{"compound": "GaScMg3O6", "space_group": "R3m", "system": "shear strain of +1.5% between the [1-100] and [0001] directions", "method": "DFT-PBEsol", "mean distance to the nearest neighbour [Å]": 1.966, "shortest distance from Ga to its first shell of neighbours [Å]": 1.900, "longest distance from Ga to its first shell of neighbours [Å]": 1.956}
{"compound": "PdNi3Sn2Si2", "space_group": "Pm", "system": "-1% biaxial strain in the (001) plane", "method": "PET-OMAD-S (machine-learned potential)", "volume [Å³/atom]": 14.9}